| compound | space group | method | remark | ω_max(Γ) [cm⁻¹] |
|---|---|---|---|---|
| Nb₂Na₂Se₃O | P3m1, no. 156 | DFT-PBEsol | without LO-TO splitting | 475 |
| Pd7Sn3 | C2/m | DFT-PBEsol | without LO-TO splitting | 201 |